DFT results

DFT-LDA gives a Cl-on-O substitution in cubic Ca6Mg2O [Fm-3m, cubic] (1 in 4) an average DOS within approximately ±0.4 eV of the Fermi level of 0.842 states/eV per atom. r2SCAN meta-GGA gives hexagonal Mg7Sb [P-6m2, hexagonal] (remark: doubtful) an average DOS within approximately ±0.4 eV of the Fermi level of 0.394 states/eV per atom. PBEsol+U+SOC predicts that a Cu-on-Ge substitution in CaIrO3-type MgGeO3 (1 in 6) has a total spin moment m_s of the cell of 0.999 μ_B, a highest spin magnetic moment among all atomic sites of 0.572 μ_B and a largest orbital moment magnitude on any atom of 0.039 μ_B. r2SCAN meta-GGA gives the rhombohedral ordered InP0.8As0.2 (11-20) surface [R-3m, rhombohedral] (5.8 Å film) a mean nearest-neighbour distance of 2.699 Å, a film thickness (nucleus to nucleus) of 3.979 Å and a shortest nearest-neighbor distance of 2.676 Å.